Calculated properties

Calculations on the Cu-C pair (Cu on Ru's site and interstitial C) in ruthenium [P63/mmc, No. 194] (96-site supercell, 1.96 Å apart, sharing 4 host neighbours, C beside 5 Ru) with r²SCAN yield an excess relaxation volume of the pair over the two separated defects combined of -0.6 Å^3, a max. displacement of a matrix atom of 0.10 Å, a Bader charge on Cu of 0.20 e, a shortest Cu-Ru interatomic distance of 2.56 Å, an off-center displacement of Cu of 0.14 Å and a Bader charge on C of -0.84 e.